- Ta in Im-3m, randomly placed Rh atoms on Ta sites, 12.0 per 100 lattice sites: PBEsol minimum Rh–Rh nearest-neighbor distance 2.82 Å, minimum interatomic distance r_min for Rh-Ta pairs 2.67 Å, minimum Ta–Ta nearest-neighbor distance 2.70 Å